DFT (r2SCAN) run on Cs₂Ba₂(CO₃)₃ in I2₁3, cubic finished: electron effective mass m* = 1.50 m_0
DFT (r2SCAN) run on Sc₂MgNb in Cmmm, orthorhombic finished: n(Sc 3d) per atom summed over filled states = 1.9, occupied Sc 3d band centre relative to EF = -1.14 eV, n(Nb 4d) per atom summed over filled states = 4.4, occupied Nb 4d band centre relative to EF = -1.40 eV
DFT (r2SCAN) run on gamma-Cu₃Sn finished: ε2^inter(0.5 eV) = 22, ε2^inter(0.75 eV) = 4.6, ε2^inter(1 eV) = 1.9, ε2^inter(1.25 eV) = 1.1, ε2^inter(1.5 eV) = 2.2, ε2^inter(2 eV) = 27
DFT (r2SCAN) run on Ca2Pt8Si in Amm2 finished: Ca 3d partial density of states at the Fermi level per eV per Ca atom = 0.095, Pt 5d partial density of states at the Fermi level per eV per Pt atom = 0.43, Si 3p partial density of states at the Fermi level per eV per Si atom = 0.25
DFT (r2SCAN) run on Gd₃ONTe₂ in Pnma, orthorhombic finished: magnetic moment per atom = 0.00 μB per atom
DFT (r2SCAN) run on La₂Au₄Zn₅ in Fmmm, orthorhombic finished: Drude plasma frequency = 3.43 eV, RMS Fermi velocity = 4.92 ×10⁵ m/s, figure of merit ρ0λ = 22.5 ×10⁻¹⁶ Ω m², lowest plasma frequency ωp = 2.77 eV, maximum plasma energy ħω_p = 3.99 eV, electrical resistivity times electron mean free path (ρ·λ) for transport along the best axis = 17.2 ×10⁻¹⁶ Ω m²
DFT (r2SCAN) run on V₅Cu in Cmmm, orthorhombic finished: ρλ product along the least favorable axis = 16.8 ×10⁻¹⁶ Ω m²
r2SCAN+rVV10 run on Tl₃Cr₂O₈ in R-3m, rhombohedral finished: basal-plane hole effective mass = 4.7 m_0, hole effective mass along c = 17 m_0
DFT (r2SCAN) run on V₃Ru₇ in Immm, orthorhombic finished: average net Bader charge per V atom = 1.15 e, average net Bader charge per Ru atom = -0.49 e
DFT (r2SCAN) run on Tm5Re2O12 in C2/m finished: Vzz at the Re nucleus = 21.6 ×10²¹ V/m², rhenium electric field gradient (EFG) asymmetry parameter = 0.59, Re quadrupolar coupling constant CQ (absolute value) = 1012 MHz, highest Re NQR frequency = 287 MHz
r2SCAN+U run on Ca₂Co₃O₈ in P6₃mc, hexagonal finished: Vzz at the Co nucleus = -10.7 ×10²¹ V/m², cobalt electric field gradient (EFG) asymmetry parameter = 0.05, Co quadrupolar coupling constant CQ (absolute value) = 109 MHz, highest Co NQR frequency = 23.3 MHz
r2SCAN+rVV10 shifted to the HSE06 gap run on Ba3LuYS6 in R-3c finished: refractive index at 589 nm (E ⊥ c) = 2.35, index of refraction for c-polarized light (589 nm) = 2.51